Formula & Space group & Method & Result \\
\hline
CoIrNi4 & P-1, no. 2 & r2SCAN & ρλ product along the least favorable axis 15.7 ×10⁻¹⁶ Ω m²; transport spin polarization Pt 42 % \\
GaNi2Rh & I-4m2, no. 119 & r2SCAN & heat of formation -0.31 eV/atom \\
As2CsInMg & C2/m, no. 12 & r2SCAN+rVV10 shifted to the HSE06 gap & principal index of refraction at λ = 589 nm with vibration direction 24° from c 2.90; b-axis refractive index at 589 nm 3.09; refractive index n at 33° from [100] (λ = 589 nm) 3.17 \\
FrO6PuSb & C2/m, no. 12 & HSE06 & calculated band gap 1.88 eV \\
MgPbS2 & R-3m, no. 166 & r2SCAN & hull distance 67 meV/atom; atomization energy per atom 3.71 eV/atom; density 5.57 g/cc; formation enthalpy with spin-orbit coupling -1.042 eV/atom \\
MoTi & Imma, no. 74 & r2SCAN & L* (CIELAB colour) 80; redness (a*) 1; CIELAB b* 1; CIELAB chroma 1 \\
BaF3 & R-3m & r2SCAN & electric field gradient Vzz at Ba 6.74 ×10²¹ V/m²; asymmetry parameter of the electric field gradient at Ba 0.01; magnitude of the Ba quadrupole coupling constant 38.4 MHz; highest pure quadrupole resonance frequency of barium 19.2 MHz \\
Li4Y3ScTe8 & R-3m & r2SCAN+rVV10 & 4d-projected electron count per Y site in the occupied bands 1.9; 3d-projected electron count per Sc site in the occupied bands 1.6; centroid of the occupied Sc 3d PDOS (E_VBM = 0) -2.08 eV; 5s-projected electron count per Te site in the occupied bands 1.7; centroid of the occupied Te 5s PDOS (E_VBM = 0) -10.48 eV; 5p-projected electron count per Te site in the occupied bands 4.8 \\
NiPZr & P63/mmc, no. 194 & r2SCAN & mean interband ε″ (800–2500 nm) 17 \\
FLa6N5 & C2/m, no. 12 & r2SCAN & Drude plasma energy ħΩ_p 3.96 eV; rms Fermi velocity ⟨v_F²⟩^(1/2) 6.72 ×10⁵ m/s; electrical resistivity times electron MFP 21.6 ×10⁻¹⁶ Ω m²; lowest plasma frequency ωp 3.71 eV; ωp,max 4.14 eV; ρ0λ along the best axis 20.2 ×10⁻¹⁶ Ω m² \\
Ga5Ir4Ni & P4/mmm, no. 123 & r2SCAN & calculated band gap 0.00 eV \\
RuSc3Zn8 & R3m, no. 160 & r2SCAN & bare Drude plasma energy 2.54 eV; minimum unscreened plasma energy over polarizations 2.06 eV; lowest bulk plasmon energy 13.80 eV; plasmonic quality factor −ε1/ε2 at 633 nm 0.00; solar absorptance of an opaque sample 43 %; fraction of daylight transmitted by a 10-nm-thick film 24 % \\